{"formula": "WTiSe2Te2", "sg": "P3m1", "xc": "r²SCAN+rVV10", "DOS within ~0.2 eV of EF [states/eV per atom]": 0.314}
{"formula": "HfZr₃CN₃", "sg": "P3m1", "case": "strained +0.75% in shear between [11̄00] and [0001]", "xc": "LDA", "DOS within ~0.2 eV of EF [states/eV per atom]": 0.270}
{"formula": "Hf₄PtZn", "sg": "C2/m", "xc": "LDA", "DOS within ~0.2 eV of EF [states/eV per atom]": 0.638}
{"formula": "MnFeCoNi₅", "sg": "Pmm2", "case": "-0.5% isotropic strain within the (001) plane", "xc": "PBEsol", "DOS within ~0.2 eV of EF [states/eV per atom]": 0.839, "degree of spin polarisation around EF [%]": -14.49, "maximum local spin moment [Bohr magnetons]": 3.084, "elastic strain energy [meV atom⁻¹]": 0.456, "⟨σ∥⟩ (tension positive) [GPa]": -1.347}
{"formula": "Hf₂ZrTiN₄", "sg": "Cm", "case": "+1.6% isotropic strain within the (001) plane", "xc": "PBEsol", "DOS within ~0.2 eV of EF [states/eV per atom]": 0.395}
{"formula": "PtPdSi", "sg": "F4̄3m", "xc": "PBEsol", "DOS within ~0.2 eV of EF [states/eV per atom]": 0.458, "⟨vF⟩ [10⁵ m/s]": 6.402}
{"formula": "NbMoAs₂", "sg": "Pmm2", "case": "+3% isotropic strain within the (010) plane", "xc": "LDA", "DOS within ~0.2 eV of EF [states/eV per atom]": 0.463, "⟨vF⟩ [10⁵ m/s]": 3.400}
{"formula": "ordered Sn₀.₆Ge₀.₃Si₀.₁", "sg": "R3m", "case": "+1.6% isotropic strain within the (0001) plane", "xc": "PBEsol", "DOS within ~0.2 eV of EF [states/eV per atom]": 0.156}
{"formula": "Hf3Ge2", "sg": "P4/mbm", "xc": "r²SCAN", "DOS within ~0.2 eV of EF [states/eV per atom]": 0.595}
{"formula": "AlB₃As₄", "sg": "Pmm2", "xc": "GFN1-xTB (tight binding)", "remark": "doubtful: it relaxed to a cell whose proportions differ from the given one's by over 8%", "DOS within ~0.2 eV of EF [states/eV per atom]": 0.146}
{"formula": "ordered PtGe₀.₅Si₀.₅", "sg": "P2₁/m", "case": "at the lattice parameters of Ni₂GeSi", "xc": "r²SCAN", "DOS within ~0.2 eV of EF [states/eV per atom]": 0.201}
{"formula": "InPb", "sg": "Pm3̄m", "xc": "SCAN", "DOS within ~0.2 eV of EF [states/eV per atom]": 0.478, "⟨vF⟩ [10⁵ m/s]": 13.40}
{"formula": "PtCo₃Ge₄", "sg": "Pm", "xc": "PBE", "remark": "doubtful", "DOS within ~0.2 eV of EF [states/eV per atom]": 0.521}
{"formula": "ZrWN₂", "sg": "P6̄m2", "xc": "PBEsol", "DOS within ~0.2 eV of EF [states/eV per atom]": 0.389, "⟨vF⟩ [10⁵ m/s]": 6.248}
{"formula": "AlB2-type hafnium diboride", "sg": "P6/mmm", "case": "-0.8% [0001] uniaxial strain", "xc": "SCAN", "DOS within ~0.2 eV of EF [states/eV per atom]": 0.096, "elastic strain energy [meV atom⁻¹]": 0.972, "stress along the uniaxial loading direction (positive for tension) [GPa]": -3.411}
{"formula": "L12 PdAu₃", "xc": "PBEsol", "remark": "doubtful", "DOS within ~0.2 eV of EF [states/eV per atom]": 0.318}
{"formula": "NaAgSc₂Te₂Se₂", "sg": "P4/mmm", "case": "strained +5.4% in shear between [110] and [001]", "xc": "LAK", "DOS within ~0.2 eV of EF [states/eV per atom]": 0.223, "elastic strain energy [meV atom⁻¹]": 5.932, "stress in shear [GPa]": 1.376}
{"formula": "Nb", "sg": "Im-3m", "xc": "r²SCAN", "DOS within ~0.2 eV of EF [states/eV per atom]": 1.470, "⟨vF⟩ [10⁵ m/s]": 5.742, "G_VRH [GPa]": 20.82, "Young's modulus (Voigt–Reuss–Hill average) [GPa]": 60.11, "second-order elastic constant C11 [GPa]": 246.5, "second-order elastic constant C12 [GPa]": 142.7, "lab value": "shear modulus 37.5 GPa (bcc, polycrystal, 298 K), Young's modulus 104.9 GPa (bcc, polycrystal, 298 K), C11 247 GPa (single crystal, 300 K), C12 138.7 GPa (single crystal, 300 K)"}
{"formula": "Pb₂TiReO₆", "sg": "Fm3̄m", "xc": "PBEsol", "remark": "doubtful", "DOS within ~0.2 eV of EF [states/eV per atom]": 0.436}
{"formula": "FeNiB₂", "sg": "I4̄m2", "case": "-1.2% isotropic strain within the (001) plane", "xc": "PBE", "DOS within ~0.2 eV of EF [states/eV per atom]": 0.589, "degree of spin polarisation around EF [%]": -28.81, "maximum local spin moment [Bohr magnetons]": 1.133, "elastic strain energy [meV atom⁻¹]": 3.300, "⟨σ∥⟩ (tension positive) [GPa]": -5.631}
{"formula": "IrRhPt6", "sg": "P-6m2", "xc": "vdW-DF-cx", "DOS within ~0.2 eV of EF [states/eV per atom]": 1.869}
{"formula": "MnPtGa", "sg": "P6₃/mmc", "case": "-0.5% [11̄00] uniaxial strain", "xc": "PBEsol", "DOS within ~0.2 eV of EF [states/eV per atom]": 0.576, "degree of spin polarisation around EF [%]": -31.16, "maximum local spin moment [Bohr magnetons]": 3.264, "elastic strain energy [meV atom⁻¹]": 0.177, "stress along the uniaxial loading direction (positive for tension) [GPa]": -0.782}
{"formula": "TiCrC₂", "sg": "R3̄m", "case": "uniaxial ε_[112̄0] = +3%, ε⊥ = 0", "xc": "PBE", "remark": "doubtful", "DOS within ~0.2 eV of EF [states/eV per atom]": 0.576, "⟨vF⟩ [10⁵ m/s]": 2.560, "elastic strain energy [meV atom⁻¹]": 12.94, "stress along the uniaxial loading direction (positive for tension) [GPa]": 14.48}
{"formula": "Ag₂Cu₃NiSn₂", "sg": "Pm", "xc": "PBEsol", "DOS within ~0.2 eV of EF [states/eV per atom]": 0.351}